compound	system	theory	remark	stable charge state at the a-Al<sub>2</sub>O<sub>3</sub> VBM [e]	stable charge q with the Fermi energy at the amorphous Al<sub>2</sub>O<sub>3</sub> conduction-band edge [e]
O-deficient site (V_O) with added H close to the a-Al<sub>2</sub>O<sub>3</sub>/a-SiO<sub>2</sub> interface	distance from interface 2 into the amorphous Al<sub>2</sub>O<sub>3</sub>: 0.5 Å	HSE06	one site in one model; shallow levels aren't counted; the passivant doesn't stay bonded at the defect; includes a wider rearrangement of the stack; probably a metastable form; its depth differs with its charge	3	-1